Task: estimate the GGA-PBEsol result for CdCuZnTe3 (Imm2) (+1% uniaxial strain along [010]).
Answer: d_max from Cd to its first coordination shell 2.793 Å and ⟨ε⊥⟩ -0.375 %

Q: What does GGA-PBEsol give for Cd3ZnS4 (Pm) (-1% biaxial strain in the (001) plane)?
A: The d_max from Cd to its first coordination shell is 2.531 Å and the out-of-plane strain ε⊥ for the (001) orientation is 0.849 %.

Task: estimate the GGA-PBEsol result for CdSbSnBr (Pmmn) (+0.75% uniaxial strain parallel to [010]).
Answer: d_max from Cd to its first coordination shell 2.994 Å and ⟨ε⊥⟩ -0.282 %

Task: estimate the GGA-PBEsol result for Mg5CdO6 (C2/m) (+0.75% biaxial strain in the (001) plane).
Answer: d_max from Cd to its first coordination shell 2.290 Å and out-of-plane strain ε⊥ for the (001) orientation -0.389 %

Task: estimate the r2SCAN meta-GGA result for PbCd5S2Se4 (Cm) (-0.75% uniaxial strain parallel to [010]).
Answer: d_max from Cd to its first coordination shell 2.711 Å and ⟨ε⊥⟩ 0.246 %

Task: estimate the DFT-LDA result for Cd2ZnSTe2 (Imm2) ((001) biaxial strain, ε = +1%).
Answer: d_max from Cd to its first coordination shell 2.739 Å and out-of-plane strain ε⊥ for the (001) orientation -1.377 %

Q: What does GGA-PBEsol give for Ni4Cd3Ge3 (P2/m) (at 10 GPa)?
A: The d_max from Cd to its first coordination shell is 3.047 Å and the relative volume change is -6.696 %.

Q: What does r2SCAN meta-GGA give for NbCd (Pmma) ((001) biaxial strain, ε = +0.5%)?
A: The d_max from Cd to its first coordination shell is 3.153 Å and the out-of-plane strain ε⊥ for the (001) orientation is -0.397 %.

Task: estimate the GGA-PBE result for cadmium metasilicate (C2/m) ((100) biaxial strain, ε = -4.5%).
Answer: d_max from Cd to its first coordination shell 2.860 Å and out-of-plane strain ε⊥ for the (100) orientation 22.82 %

Q: What does GGA-PBEsol give for CdZn3SO3 (Pm) ((001) biaxial strain, ε = +0.75%)?
A: The d_max from Cd to its first coordination shell is 2.563 Å and the out-of-plane strain ε⊥ for the (001) orientation is -0.774 %.

Q: What does r2SCAN meta-GGA give for NaCdSb (Pnma)?
A: The d_max from Cd to its first coordination shell is 2.991 Å.

Task: estimate the GGA-PBE result for Cd4ZnTe5 (Imm2) ((001) biaxial strain, ε = -4.5%).
Answer: d_max from Cd to its first coordination shell 2.850 Å and out-of-plane strain ε⊥ for the (001) orientation 5.445 %